A Si dangling bond (backed by two Ge and one O) with Al in place of the Si (charge 0; 0.7 Å into the Si0.75Ge0.25 from the Si0.75Ge0.25/SiO2 interface at the channel's lower face; nearest its centre are Al at 0.0 Å, O at 1.7 Å and Ge at 2.4 Å) in a stack of HfO2/SiO2 on Si0.75Ge0.25(001) pseudomorphically strained to Si was studied in PBEsol on HSE06 geometries (remark: atoms' shifts narrowly missed their lab check; one small model of the interface; the alloy is an ordered stand-in), where its defect-induced initial-state Ge 2p core-level shift for one atom 4.0 Å from the defect center equals -0.01 eV, its mean defect-induced chemical shift of the silicon 2p binding energy (initial state, 2 atoms at 4.0 Å from the defect centre) equals -0.03 eV, its initial-state contribution to the defect-induced Si 2p binding-energy shift ΔE_B of an individual atom 4.1 Å from the defect center (algebraically lower of 2 distinct shifts at that distance) equals -0.04 eV, its defect-induced Si 2p core-level binding energy shift (initial-state approximation, single atom at 4.1 Å from the defect centre, higher-valued of 2 groups there) equals 0.02 eV, its defect-induced initial-state Si 2p core-level shift for one atom 4.2 Å from the defect center equals -0.04 eV and its defect-induced initial-state O 1s core-level shift for one atom 4.2 Å from the defect center equals -0.05 eV.